[r2SCAN meta-GGA] LaMoO4 (space group I41/a), (101) surface: surface energy = 0.95 J/m²
[r²SCAN+rVV10] (112)-oriented HgAg2SiS4 surface (space group I-42m): surface energy = 0.56 J/m²
[r2SCAN meta-GGA] Tl3NbSe4 (space group I-43m), (100) surface: surface energy = 0.18 J/m²
[r2SCAN meta-GGA] (112)-oriented IrEuSi3 surface (space group I4mm): surface energy = 1.37 J/m²
[r2SCAN meta-GGA] (012)-oriented Pb3Hg8 surface (space group P-1): surface energy = 0.27 J/m²
[r2SCAN meta-GGA] Sr4Cu2O7 (space group P21/c), (101) surface: surface energy = 0.91 J/m²
[r2SCAN meta-GGA] (-112)-oriented Zr7O11N2 surface (space group P1): surface energy = 1.16 J/m²
[r²SCAN+rVV10] (102)-oriented Be2CuNi3 surface (space group P4/mmm), NM calculation: surface energy = 2.80 J/m²